rVV10 run on W2S3Te (P3m1), -1% uniaxial strain along [11-20] finished: lowest optical phonon at the zone centre (negative if imaginary) = 23.06 cm⁻¹
r²SCAN run on SnCsH (Ama2) (remark: without LO-TO splitting) finished: highest zone-center phonon = 1567 cm-1
r²SCAN run on Sc2AsTe (R-3m) finished: formation energy = -1.53 eV/atom
r2SCAN+rVV10 run on Sc2Si2Se7 (C2/m) finished: hole mass (harmonic mean over directions) = 0.505 m_e
r²SCAN run on RuMoNb2 (Fm-3m) finished: calculated band gap = 0.00 eV
GGA-PBEsol run on TaO (P4/nmm), under uniaxial strain of -1.2% in the [001] direction finished: calculated band gap = 0.00 eV
r²SCAN run on Hg2CdZnS4 (I-4) finished: hole mass (harmonic mean over directions) = 0.232 m_e, highest zone-centre vibration of the computed cell = 298.9 cm⁻¹, energy of mixing from CdHgS2 and ZnHgS2 in the I-42d structure = 2.550 meV/atom
HSE run on Cu3Pt (Pm-3m), (001) in-plane biaxial strain of +2.4% finished: lowest optical phonon at the zone centre (negative if imaginary) = 125.5 cm⁻¹
r²SCAN run on MgHgZn3S5 (R3m) finished: lowest optical phonon at the zone centre (negative if imaginary) = 26.00 cm⁻¹, mean electronic relative permittivity = 5.567, long-wavelength refractive index (mean over directions) = 2.360
r2SCAN+D4 run on LiSr2O2Br (R-3m) finished: lowest optical phonon at the zone centre (negative if imaginary) = 53.47 cm⁻¹, mean electronic relative permittivity = 3.074, long-wavelength refractive index (mean over directions) = 1.753, birefringence (extraordinary less ordinary index) = -0.097
PET-OMat-S (machine-learned potential) run on Li2Be2PAs (P4mm) finished: formation energy = -0.54 eV/atom
r²SCAN run on Cd2HfSnO6 (R3), +1.5% biaxial strain in the (0001) plane finished: lattice constant a = 5.618 Å, lattice constant c = 13.98 Å, density = 8.059 g/cm³, mean distance to the nearest neighbour = 2.100 Å, shortest distance from Cd to its first shell of neighbours = 2.235 Å, longest distance from Cd to its first shell of neighbours = 2.243 Å